Computed values

Ag_Si substitution at the Σ11 (113)[1-10] STGB in CaF2-type CoSi2 (solute coverage 1.07 atoms/nm²) was studied in r²SCAN (remark: not checked against measurements), where its segregation energy at the most favourable site relative to the corresponding bulk CoSi2 site, negative if bound equals -1.53 eV.